Calculated properties

Within PBEsol at r2SCAN's lattice, the complex formed by carbon at the silicon position and oxygen at the nitrogen position (CSi–ON) in β-trisilicon tetranitride (P6_3/m, no. 176) (charge +1, Cs symmetry, local vibrational mode: the highest of 3, mainly a stretch of N-C) is found to have a harmonic vibrational frequency of 1291 cm^-1.